Calculated properties

Al$_{3}$InP$_{4}$ (#215), O substitutional on P, chemically ordered alloy, growth conditions giving the lowest formation energy, Δμ(O) = -5.02 eV, Δμ(P) = -0.76 eV with respect to elemental O and P by r2SCAN with HSE06 band edges (remark: not checked against measurements) => formation energy E$_{f}$ of the defect with charge +1 for a Fermi level at the top of the valence band 1.54 eV, formation energy E$_{f}$ of the defect with charge 0 for a Fermi level at the top of the valence band 3.11 eV, formation energy E$_{f}$ of the defect with charge -1 for a Fermi level at the top of the valence band 4.50 eV, defect formation energy E^f for a mid-gap Fermi level 2.74 eV
H-capped Ge(100)-(2×1) dimer surface, one H per dimer atom, after Br substitution of 0.8 H per square nanometre, 1.28 nm² surface cell by r2SCAN+rVV10 => mean net atomic charge (Bader) before modification, surface Ge that gains 1 added Br neighbours 0.31 e, mean net atomic charge (Bader) after modification, surface Ge with 1 added Br neighbours 0.37 e, d$_{bb}$(Ge–Ge), mean over intact back bonds, before modification, surface Ge bonded to 1 added Br 2.463 Å, average length of the unbroken Ge–Ge back bonds after surface modification, for surface Ge atoms with 1 added Br attached 2.468 Å